When a chromium dopant on an aluminum site in aluminium arsenide (AlAs) (lowest-energy structure taken separately for each charge) is calculated with DFT-HSE06 (remark: not checked against measurements), the Fermi level above EV at which the stable charge state changes between +1 and 0, for a hydrostatic volume change of -1.5% is 0.351 eV, the Fermi level above EV at which the stable charge state changes between +1 and 0, for a hydrostatic volume change of +1.5% is 0.339 eV, the thermodynamic transition level +1/0 above the valence band edge for -2% biaxial strain on (001), in the most stable defect orientation is 0.179 eV, the thermodynamic transition level +1/0 above the valence band edge for +2% biaxial strain on (001), in the most stable defect orientation is 0.146 eV, the thermodynamic transition level (+1/0) relative to the valence band maximum, uniaxial stress along [110] giving -1% strain, energetically preferred orientation is 0.271 eV and the thermodynamic transition level (+1/0) relative to the valence band maximum, uniaxial stress along [110] giving +1% strain, energetically preferred orientation is 0.264 eV.
When a carbon dopant on an oxygen site complexed with a zirconium dopant on an aluminum site in alpha-aluminium oxide (R-3c) (lowest-energy structure taken separately for each charge) is calculated with DFT-HSE06 (remark: the supercell may bias an open shell's anisotropy; not checked against measurements), the Fermi level above EV at which the stable charge state changes between +1 and 0, for a hydrostatic volume change of -1.5% is 2.962 eV, the Fermi level above EV at which the stable charge state changes between +1 and 0, for a hydrostatic volume change of +1.5% is 2.940 eV, the thermodynamic transition level ε(+1/0) relative to the valence band maximum under -2% biaxial strain in the (001) plane is 2.829 eV, the thermodynamic transition level ε(+1/0) relative to the valence band maximum under +2% biaxial strain in the (001) plane is 2.869 eV, the thermodynamic transition level (+1/0) relative to the valence band maximum, uniaxial stress along [100] giving -1% strain, energetically preferred orientation is 2.933 eV and the thermodynamic transition level (+1/0) relative to the valence band maximum, uniaxial stress along [100] giving +1% strain, energetically preferred orientation is 2.948 eV.
We ran DFT-HSE06 on a hafnium dopant on a lanthanum site complexed with an yttrium dopant on a lanthanum site in hexagonal lanthanum(III) oxide (lowest-energy structure taken separately for each charge) (remark: the supercell may bias an open shell's anisotropy; its two charges lie on unlike sites or axes; not checked against measurements) and found that its Fermi level above EV at which the stable charge state changes between +1 and 0, for a hydrostatic volume change of -1.5% is 4.903 eV, its Fermi level above EV at which the stable charge state changes between +1 and 0, for a hydrostatic volume change of +1.5% is 4.792 eV, its thermodynamic transition level ε(+1/0) relative to the valence band maximum under -2% biaxial strain in the (001) plane is 4.865 eV, its thermodynamic transition level (+1/0) relative to the valence band maximum, uniaxial stress along [100] giving -1% strain, energetically preferred orientation is 4.804 eV and its thermodynamic transition level (+1/0) relative to the valence band maximum, uniaxial stress along [100] giving +1% strain, energetically preferred orientation is 4.802 eV.
When a calcium dopant on an yttrium site complexed with a hafnium dopant on an yttrium site in bixbyite yttrium(III) oxide (lowest-energy structure taken separately for each charge) is calculated with DFT-HSE06 (remark: the supercell may bias an open shell's anisotropy; not checked against measurements), the Fermi level above EV at which the stable charge state changes between +1 and 0, for a hydrostatic volume change of -1.5% is 0.383 eV, the Fermi level above EV at which the stable charge state changes between +1 and 0, for a hydrostatic volume change of +1.5% is 0.419 eV, the thermodynamic transition level +1/0 above the valence band edge for -2% biaxial strain on (001), in the most stable defect orientation is 0.373 eV, the thermodynamic transition level +1/0 above the valence band edge for +2% biaxial strain on (001), in the most stable defect orientation is 0.431 eV, the thermodynamic transition level (+1/0) relative to the valence band maximum, uniaxial stress along [110] giving -1% strain, energetically preferred orientation is 0.402 eV and the thermodynamic transition level (+1/0) relative to the valence band maximum, uniaxial stress along [110] giving +1% strain, energetically preferred orientation is 0.399 eV.
When a calcium dopant on a gallium site complexed with a tin dopant on a gallium site in beta-gallia (C2/m) (lowest-energy structure taken separately for each charge) is calculated with DFT-HSE06 (remark: the supercell may bias an open shell's anisotropy; not checked against measurements), the Fermi level above EV at which the stable charge state changes between +1 and 0, for a hydrostatic volume change of -1.5% is 0.485 eV, the Fermi level above EV at which the stable charge state changes between +1 and 0, for a hydrostatic volume change of +1.5% is 0.496 eV, the thermodynamic transition level ε(+1/0) relative to the valence band maximum under +2% biaxial strain in the (001) plane is 0.392 eV, the (+1/0) charge transition level above the VBM at -1% strain under uniaxial stress along [100] is 0.481 eV and the (+1/0) charge transition level above the VBM at +1% strain under uniaxial stress along [100] is 0.476 eV.
We ran DFT-HSE06 on a nickel dopant on a zinc site in zinc-blende ZnS (lowest-energy structure taken separately for each charge) (remark: not checked against measurements) and found that its Fermi level above EV at which the stable charge state changes between 0 and -1, for a hydrostatic volume change of -1.5% is 2.326 eV, its Fermi level above EV at which the stable charge state changes between 0 and -1, for a hydrostatic volume change of +1.5% is 2.362 eV, its thermodynamic transition level 0/-1 above the valence band edge for -2% biaxial strain on (001), in the most stable defect orientation is 2.269 eV, its thermodynamic transition level 0/-1 above the valence band edge for +2% biaxial strain on (001), in the most stable defect orientation is 2.257 eV, its thermodynamic transition level (0/-1) relative to the valence band maximum, uniaxial stress along [110] giving -1% strain, energetically preferred orientation is 2.299 eV and its thermodynamic transition level (0/-1) relative to the valence band maximum, uniaxial stress along [110] giving +1% strain, energetically preferred orientation is 2.335 eV.
We ran DFT-HSE06 on Mg on Al's site next to Zn on Al's site in wurtzite AlN (P63mc) (in its lowest form at each charge) (remark: the spin is unsure; not checked against measurements) and found that its Fermi level above EV at which the stable charge state changes between +1 and 0, for a hydrostatic volume change of -1.5% is 0.155 eV, its Fermi level above EV at which the stable charge state changes between +1 and 0, for a hydrostatic volume change of +1.5% is 0.177 eV, its thermodynamic transition level ε(+1/0) relative to the valence band maximum under -2% biaxial strain in the (001) plane is 0.293 eV, its thermodynamic transition level ε(+1/0) relative to the valence band maximum under +2% biaxial strain in the (001) plane is 0.072 eV, its thermodynamic transition level (+1/0) relative to the valence band maximum, uniaxial stress along [100] giving -1% strain, energetically preferred orientation is 0.195 eV and its thermodynamic transition level (+1/0) relative to the valence band maximum, uniaxial stress along [100] giving +1% strain, energetically preferred orientation is 0.135 eV.
We ran DFT-HSE06 on a lithium dopant on a beryllium site complexed with a beryllium vacancy in wurtzite beryllia (P63mc) (lowest-energy structure taken separately for each charge) (remark: the pair may not be bound; not checked against measurements) and found that its Fermi level above EV at which the stable charge state changes between -1 and -2, for a hydrostatic volume change of -1.5% is 2.463 eV, its Fermi level above EV at which the stable charge state changes between -1 and -2, for a hydrostatic volume change of +1.5% is 2.406 eV, its thermodynamic transition level ε(-1/-2) relative to the valence band maximum under -2% biaxial strain in the (001) plane is 2.579 eV, its thermodynamic transition level ε(-1/-2) relative to the valence band maximum under +2% biaxial strain in the (001) plane is 2.195 eV, its thermodynamic transition level (-1/-2) relative to the valence band maximum, uniaxial stress along [100] giving -1% strain, energetically preferred orientation is 2.482 eV and its thermodynamic transition level (-1/-2) relative to the valence band maximum, uniaxial stress along [100] giving +1% strain, energetically preferred orientation is 2.413 eV.
When Sn on C's site next to a vacancy of C in C (Fd-3m) (in its lowest form at each charge) is calculated with DFT-HSE06, the Fermi level above EV at which the stable charge state changes between -1 and -2, for a hydrostatic volume change of -1.5% is 3.156 eV, the Fermi level above EV at which the stable charge state changes between -1 and -2, for a hydrostatic volume change of +1.5% is 3.100 eV, the thermodynamic transition level -1/-2 above the valence band edge for -2% biaxial strain on (001), in the most stable defect orientation is 3.119 eV, the thermodynamic transition level -1/-2 above the valence band edge for +2% biaxial strain on (001), in the most stable defect orientation is 2.861 eV, the thermodynamic transition level (-1/-2) relative to the valence band maximum, uniaxial stress along [110] giving -1% strain, energetically preferred orientation is 3.092 eV and the thermodynamic transition level (-1/-2) relative to the valence band maximum, uniaxial stress along [110] giving +1% strain, energetically preferred orientation is 3.075 eV.
We ran DFT-HSE06 on B on C's site next to Si on C's site in 4H-SiC (P63mc) (in its lowest form at each charge) (remark: not checked against measurements) and found that its Fermi level above EV at which the stable charge state changes between +1 and 0, for a hydrostatic volume change of -1.5% is 1.120 eV, its Fermi level above EV at which the stable charge state changes between +1 and 0, for a hydrostatic volume change of +1.5% is 1.021 eV, its thermodynamic transition level ε(+1/0) relative to the valence band maximum under -2% biaxial strain in the (001) plane is 1.282 eV, its thermodynamic transition level ε(+1/0) relative to the valence band maximum under +2% biaxial strain in the (001) plane is 0.751 eV, its thermodynamic transition level (+1/0) relative to the valence band maximum, uniaxial stress along [100] giving -1% strain, energetically preferred orientation is 1.168 eV and its thermodynamic transition level (+1/0) relative to the valence band maximum, uniaxial stress along [100] giving +1% strain, energetically preferred orientation is 1.036 eV.
We ran DFT-HSE06 on Re on In's site in zinc-blende InP (F-43m) (in its lowest form at each charge) and found that its Fermi level above EV at which the stable charge state changes between +1 and 0, for a hydrostatic volume change of -1.5% is 0.534 eV, its Fermi level above EV at which the stable charge state changes between +1 and 0, for a hydrostatic volume change of +1.5% is 0.574 eV, its thermodynamic transition level ε(+1/0) relative to the valence band maximum under -2% biaxial strain in the (001) plane is 0.461 eV, its thermodynamic transition level ε(+1/0) relative to the valence band maximum under +2% biaxial strain in the (001) plane is 0.455 eV, its (+1/0) charge transition level above the VBM at -1% strain under uniaxial stress along [110] is 0.498 eV and its (+1/0) charge transition level above the VBM at +1% strain under uniaxial stress along [110] is 0.528 eV.
We ran DFT-HSE06 on a vanadium dopant on a zirconium site in m-zirconium oxide (lowest-energy structure taken separately for each charge) (remark: the supercell may bias an open shell's anisotropy; not checked against measurements) and found that its Fermi level above EV at which the stable charge state changes between 0 and -1, for a hydrostatic volume change of -1.5% is 2.537 eV, its Fermi level above EV at which the stable charge state changes between 0 and -1, for a hydrostatic volume change of +1.5% is 2.497 eV, its thermodynamic transition level ε(0/-1) relative to the valence band maximum under -2% biaxial strain in the (001) plane is 2.791 eV, its thermodynamic transition level ε(0/-1) relative to the valence band maximum under +2% biaxial strain in the (001) plane is 2.323 eV, its (0/-1) charge transition level above the VBM at -1% strain under uniaxial stress along [100] is 2.545 eV and its (0/-1) charge transition level above the VBM at +1% strain under uniaxial stress along [100] is 2.447 eV.
When a silicon vacancy complexed with the hydrogen interstitial in low quartz (silicon dioxide) (lowest-energy structure taken separately for each charge) is calculated with DFT-HSE06 (remark: depends on the cell's size; the supercell may bias an open shell's anisotropy; not checked against measurements), the Fermi level above EV at which the stable charge state changes between 0 and -1, for a hydrostatic volume change of -1.5% is 3.516 eV, the Fermi level above EV at which the stable charge state changes between 0 and -1, for a hydrostatic volume change of +1.5% is 3.738 eV, the thermodynamic transition level ε(0/-1) relative to the valence band maximum under -2% biaxial strain in the (001) plane is 3.330 eV, the thermodynamic transition level (0/-1) relative to the valence band maximum, uniaxial stress along [100] giving -1% strain, energetically preferred orientation is 3.597 eV and the thermodynamic transition level (0/-1) relative to the valence band maximum, uniaxial stress along [100] giving +1% strain, energetically preferred orientation is 3.697 eV.
When Ag on Zn's site next to N on O's site in wurtzite ZnO (P63mc) (in its lowest form at each charge) is calculated with DFT-HSE06 (remark: its two charges lie on unlike sites or axes; not checked against measurements), the Fermi level above EV at which the stable charge state changes between +2 and 0, for a hydrostatic volume change of -1.5% is 0.919 eV, the Fermi level above EV at which the stable charge state changes between +2 and 0, for a hydrostatic volume change of +1.5% is 1.152 eV, the thermodynamic transition level ε(+2/0) relative to the valence band maximum under -2% biaxial strain in the (001) plane is 0.837 eV, the thermodynamic transition level ε(+2/0) relative to the valence band maximum under +2% biaxial strain in the (001) plane is 1.273 eV, the thermodynamic transition level (+2/0) relative to the valence band maximum, uniaxial stress along [100] giving -1% strain, energetically preferred orientation is 0.984 eV and the thermodynamic transition level (+2/0) relative to the valence band maximum, uniaxial stress along [100] giving +1% strain, energetically preferred orientation is 1.044 eV.